LaPoF (P6₃/mmc), (10-13)-oriented surface
functional: DFT (r2SCAN)
surface energy: 0.57 J/m²

barium bismuth oxide Ba₈Bi₄O₃ (C2), (1 0 -1)-oriented surface
functional: r2SCAN+rVV10
surface energy: 0.44 J/m²

lithium indium sulfide LiIn₅S₈ (F-43m), (1 0 0)-oriented surface
functional: DFT (r2SCAN)
remark: may be polar
surface energy: 0.42 J/m²

CoCu₂YBa₂O₇ (Pmmm), (1 0 3)-oriented surface
functional: DFT (r2SCAN)
surface energy: 0.90 J/m²